Within DFT (r2SCAN), Se at the I position (site 1 of 2) in CuFeBr2I2 (P1) (1 of 8 replaced) is found to have a net spin moment of the cell of 1 μB and a largest spin moment on one atom of 3.729 μB.